First-principles data

## (11$\bar{2}$0)-oriented As1 Ca1 Pt1 surface (P$\bar{6}$m2, No. 187), film thickness 6.3 Å
SG4 results
electronic DOS in a window of about ±0.2 eV centered on the Fermi energy: 0.344 states/eV per atom